Computed values

When a surface O atom (bonded to 6 La; 3.2 Å below the surface's top heavy atom; one of 2 alike) of hydroxylated (0001) surface of hexagonal La$_2$O$_3$ with 10.0 OH groups per nm² is calculated with r2SCAN on r2SCAN+rVV10 geometries (remark: one of several forms of this termination; the surface is metastable, as it has a lower form; a little less sure, as it converged slowly), the Bader charge of O (with the core hole, counting its charge) is -0.86 e.

When an isolated C⁰–Cd⁰ atom pair (lowest electronic state found, relative to the separate atoms) is calculated with scalar-relativistic CCSD(T) (remark: not checked against measurements), the interaction energy (1 Å apart) is 45.42 eV, the interaction energy (1.1 Å apart) is 29.25 eV, the interaction energy (1.2 Å apart) is 18.86 eV, the interaction energy (1.3 Å apart) is 11.96 eV, the interaction energy (1.4 Å apart) is 7.383 eV and the interaction energy (1.5 Å apart) is 4.300 eV.

We ran HSE06//r2SCAN+rVV10 on the reaction Cl(surface) + 1/2 F2(g) → F(surface) + 1/2 Cl2(g) on partially F-substituted Si(100)-(2×1):Cl (one Cl per dimer atom, 0.8 Cl nm⁻² exchanged for F) (1.18 nm² cell) (remark: r2SCAN+rVV10 missed its lab check on metals) and found that its mean reaction energy (from zero up to this coverage) is -2.14 eV.

When silicon nitride (Si$_3$N$_4$) [No. 176] (β-Si3N4-type structure, in uniaxial strain normal to (10-10), lateral lattice held) is calculated with r²SCAN, the true tensile stress (at 18% tensile strain) is 56.9 GPa, the true tensile stress (at 19.5% tensile strain) is 57.1 GPa, the true tensile stress (at 20.2% tensile strain) is 56.3 GPa, the true tensile stress (at 21% tensile strain) is 32.5 GPa, the true tensile stress (at 21.8% tensile strain) is 26.2 GPa and the true tensile stress (at 22.5% tensile strain) is 21.2 GPa.